Simulation summary

Within r2SCAN, Ni substituting for Al at the Σ7 (321)[-111] symmetric tilt grain boundary in CsCl-type RuAl (substituting for Al 1.5 Å from the boundary plane, one solute atom per 1.00 nm²) (remark: not checked against measurements) is found to have an energy change on moving the solute from a substitutional site in bulk RuAl to the segregation site of -0.27 eV.